Calculated properties

Within r²SCAN, a Si–H defect pair (Si_Y–H_i) in cubic yttrium oxide (charge +2, C1 symmetry, local vibrational mode: the 6th highest of 7, mainly a stretch of O-Si) (remark: its lab check passed, but had no case like this) is found to have a harmonic frequency of 766 1/cm, a harmonic vibrational frequency with silicon-30 substituted for the defect's silicon-28 atom of 757 1/cm and a harmonic vibrational frequency with ¹⁸O substituted for ¹⁶O at an O site 1.69 Å from the defect Si atom of 745 1/cm.
Within binary-encounter-Bethe (BEB) theory on G0W0 levels//ωB97X-D3(BJ), gaseous BCl(NMe3) (name: chloro(trimethylamine)boron) (remark: this method missed its lab check) is found to have a peak total electron-impact ionisation cross-section of 17.5 Å².
Within optB88-vdW//rev-vdW-DF2, RuO4 on Ru(0001) with 5.9 preadsorbed CO per nm² (slab cell with a surface area of 1.02 nm²) (remark: the same calculation in rev-vdW-DF2 missed its lab check on clean surfaces; an adsorbed state may be short-lived; it may split as it lands) is found to have an adsorbate binding energy (negative = attractive) of -3.96 eV.
Within r²SCAN, polar orthorhombic (Pca21) HfO2 with Ba on 6.25% of the cation sites and compensating vacancies on 3.12% of the O sites ((111) film at 0% biaxial strain, one quasi-random Hf30Ba2O62 cell, uniform polarization reversal with oxygen crossing the cation planes, through Pbcm) (remark: not checked against measurements) is found to have an energy barrier to polarisation reversal, ΔEb of 146.9 meV per formula unit, an energy difference between the reversed and initial states at fixed dopant positions of 0.0 meV per formula unit and a half the switched polarization along c of 62.9 μC/cm².
A F–Li defect pair (F_N–Li_Ga) in gallium nitride (charge +1, spin 1/2, about Cs symmetry, nucleus: Li with 3 N at 1.92 to 2.37 Å and 1 F at 2.07 Å, part of the defect, 2.37 Å from the atom with the most spin) was studied in DD-PBE0 on HSE06 geometries, where its isotropic HFCC of ⁷Li equals -7.79 MHz, its ⁷Li dipolar hyperfine coupling T (A∥ = a_iso + 2T) equals 2.67 MHz, its nuclear quadrupole coupling constant of lithium-7 equals 0.40 MHz and its site spin magnetisation (Voronoi-cell integration) equals 0.024 electrons.
Within r2SCAN + T-matrix and Boltzmann transport, a Mo dopant on a B site (Mo_B) in cubic boron arsenide (1 × 10²⁰ cm⁻³ neutral defects, each with 1 unpaired spin, at 300 K within the RTA) (remark: this method missed its lab check; leaves out scattering by the defect's spin or reorientation; rough, as its electronic state depends on the k-points) is found to have a phonon frequency f_50 at 50% of the accumulated κph of 3.6 THz and a MFP below which phonons contribute 50% of the lattice thermal conductivity of 150 nm.
Within rev-vdW-DF2//r2SCAN+rVV10, the reaction P(SiH3)3(g) → P(SiH3)2* + SiH3* (dissociative adsorption) at the two atoms of one dimer (bare Ge and bare Ge) on otherwise H-covered Ge(001)-2×1 (2.56 nm² cell) (remark: r2SCAN+rVV10 missed its lab check on barriers) is found to have an activation barrier from the adsorbed state of 0.63 eV, a relative energy of the transition state (zero = separated reactants) of -0.61 eV and a reverse barrier height Eb,rev of 1.12 eV.
Within r²SCAN, dissolved Al in ruthenium monosilicide (Pm-3m) (chemical potentials bounded by the elemental phases or spontaneous vacancy formation, competing compounds not considered) (remark: this method missed its lab check) is found to have a Ru-rich equilibrium activation enthalpy of diffusion via V_Si, with its most stable site as the zero of energy of 2.81 eV and an activation energy for Si-vacancy-mediated diffusion at equilibrium under Si-rich conditions, referenced to the most stable site of 3.08 eV.
Within G₀W₀@r2SCAN + r2SCAN relaxation energies, Se on O's site in PbZrO3 (Pbam) (on the 4f site with 2 Zr neighbours at a mean 2.05 Å) (remark: an unsure finite-size correction; a lower state may be missing; the host's gap is unsure; not converged with the cell's size; not checked against measurements) is found to have a (+6/0) CTL above the VBM of 1.12 eV.
Within r2SCAN+rVV10, orthorhombic antipolar ZrO2 (space group No. 61, Pbca) containing magnesium on 6.25% and tantalum on 12.5% of its cation sites (0 GPa, Zr26Ta4Mg2O64 quasirandom supercell, single configuration) is found to have a V per cation of 33.10 Å3.
Within r²SCAN, a Zn atom (bonded to 3 O and 1 H; to 4 O without the defect; 1.80 Å from the defect) at an O vacancy holding one H (charge -1; as H on metal; the missing O was bonded to 2 In and 2 Zn; nearest metals Zn at 1.8 Å, Zn at 1.9 Å, In at 2.4 Å, In at 3.1 Å and Zn at 3.5 Å) in amorphous In-Ga-Zn oxide (In:Ga:Zn = 2:1:3) (remark: not checked against measurements; a learned potential made the glass; the structure isn't a minimum in HSE06; it may ionize in a larger cell; metals trap two of the electrons, and in HSE06 such forms are almost never as stable as charge +1; without the cell's charged background, about 0.2 eV higher per unit of positive charge; with the core hole its sign may differ) is found to have an initial-state chemical shift of the Zn 1s binding energy from its mean in the defect-free film of 0.64 eV and a ΔEB(Zn 1s, initial state) with respect to the same site in the defect-free cell of 0.77 eV.
Sb on Ga's site in zinc-blende GaAs (F-43m) (in its lowest form at each charge) was studied in DD-r2SCAN, where its relaxation volume in charge state +1 with the Fermi level at the valence band maximum equals 18.3 Å3, its ΔV_rel (q = +1, EF = EC) equals 36.6 Å3, its linear strain dependence of the formation energy under in-plane biaxial tension on (001), defect charge +1, Fermi level pinned at the valence band edge equals -98 meV/% and its strain derivative of the defect formation energy under uniaxial tension along [110], charge state +1, Fermi level at the VBM equals -48 meV/%.
Within PBEsol on HSE06 geometries, Ta on Al's site in alpha-Al2O3 (R-3c) (charge 0, spin 1, about C3 symmetry, nucleus: O with 3 Al at 1.81 to 1.97 Å and 1 Ta at 2.05 Å, 2.05 Å from the atom with the most spin, mean of 3 alike) is found to have an isotropic ¹⁷O HFCC of 2.60 MHz, a ¹⁷O dipolar hyperfine coupling T (A∥ = a_iso + 2T) of 2.32 MHz, a ¹⁷O quadrupolar coupling constant CQ of 1.77 MHz and a site spin magnetisation (Voronoi-cell integration) of 0.106 electrons.
Within r2SCAN-D4//ωB97X-D3(BJ), the product complex of the gas-phase protolysis Hf(CH3O)4 + HBr → Hf(CH3O)3Br + CH3OH (singlet) (remark: not checked against measurements) is found to have an enthalpy relative to the separated reactants at 298 K of -99.7 kJ mol⁻¹.
Within HSE06 on r2SCAN geometries, a Zn atom (bonded to 4 O; 2.97 Å from the defect) at interstitial H (charge +1; as a hydroxyl; nearest metals Zn at 2.4 Å, Zn at 2.5 Å, In at 2.7 Å, In at 2.7 Å and Zn at 3.0 Å) in amorphous indium-zinc oxide (1:2 In:Zn) (remark: such values missed their lab check; a learned potential made the glass; the sign means little, as η is near 1) is found to have a C_Q(⁶⁷Zn) of -22.7 MHz.
Within r²SCAN, MgAl2O4 (Fd-3m) (spinel structure, in shear on (111) along [11-2], other stresses relaxed) (remark: past the first instability in r2SCAN) is found to have a deformation energy (52.5% strain in shear) of 397.8 meV per atom.